Simulation summary

1. BaAl2Se4 [Ama2]: r²SCAN+rVV10 formation energy per atom -1.50 eV atom⁻¹
2. Ti$_{3}$Ba$_{5}$O$_{11}$ [Amm2]: derived from the RPA on formation and cohesion (on PBEsol's orbitals) formation energy per oxygen atom in the random phase approximation -5.61 eV
3. GaNiYGe$_{2}$ [Cmmm]: r2SCAN meta-GGA total magnetic moment per atom 0.00 μB per atom
4. CuMgRbC$_{4}$ [I$\bar{4}$m2]: r2SCAN meta-GGA total magnetic moment per atom 0.00 μB per atom